Computed values

According to DFT (PBE), a sheet of NbWTe2Se2 (remark: doubtful: it includes the strain energy of another functional's geometry) has an alloy formation energy referenced to the corresponding NbWSe4 and NbWTe4 sheets of 8.131 meV/atom.